Within r2SCAN+rVV10, lutetium-doped tetragonal HfO2 (space group P42/nmc) with Lu on 6.25% of its cation sites and compensating vacancies on 1.56% of its O sites (epitaxially strained to the (001) plane of the polar phase at +2% biaxial strain, in its own lowest-energy orientation, single Hf30Lu2O63 SQS) (remark: the tetragonal cell is distorted, and is tetragonal only on average) is found to have a theoretical density of 10.060 g/cc and an effective polar phonon frequency ω_eff of 254 cm-1.
P21/c Hf0.5Zr0.5O2 co-doped with 6.25% Al on the cation sublattice and 3.12% F on the anion sublattice (zero external stress, random alloy modelled by one Hf15Zr15Al2O62F2 SQS) was studied in r2SCAN+rVV10, where its theoretical density equals 7.716 g/cc and its effective polar phonon frequency ω_eff equals 346 cm-1.
Random substitution of aluminum by silicon in Al2Cu (I4/mcm, No. 140) (c = 11.9/100 per lattice site, or 18% relative to Al sites only) was studied in PBEsol, where its calculated density equals 4.59 g/cc and its relative volume difference from the pristine crystal with the same number of sites (uncertain by 0.5 percentage points or more) equals -1.9 %.
Within PBEsol, random substitution of rhodium by palladium in Rh (Fm-3m, No. 225) (c = 5.8/100 per lattice site) is found to have a calculated density of 12.7 g/cc and a relative volume difference from the pristine crystal with the same number of sites (uncertain by 0.5 percentage points or more) of 0.4 %.
Within r2SCAN+rVV10, Se-doped monoclinic ZrO2 (P21/c) with Se on 3.12% of anion sites (relaxed lattice, Zr32O62Se2 simulation cell) is found to have a theoretical density of 5.951 g/cc and an effective polar phonon frequency ω_eff of 329 cm-1.
Sr/Ta co-substituted ZrO2 (monoclinic, P21/c) with cation fractions of 6.25% and 12.5%, respectively (zero external stress, random alloy modelled by one Zr26Ta4Sr2O64 SQS) was studied in r2SCAN+rVV10, where its theoretical density equals 6.336 g/cc and its effective polar phonon frequency ω_eff equals 333 cm-1.
Within PBEsol, random substitution of tantalum by molybdenum in Ta (Im-3m, No. 229) (c = 3.0/100 per lattice site) is found to have a calculated density of 17.0 g/cc and a relative volume difference from the pristine crystal with the same number of sites (uncertain by 0.5 percentage points or more) of -0.4 %.
Y/W co-substituted Hf0.5Zr0.5O2 (monoclinic, P21/c) with cation fractions of 6.25% and 3.12%, respectively (zero external stress, random alloy modelled by one Zr15Hf14Y2WO64 SQS) was studied in r2SCAN+rVV10, where its theoretical density equals 7.818 g/cc and its effective polar phonon frequency ω_eff equals 340 cm-1.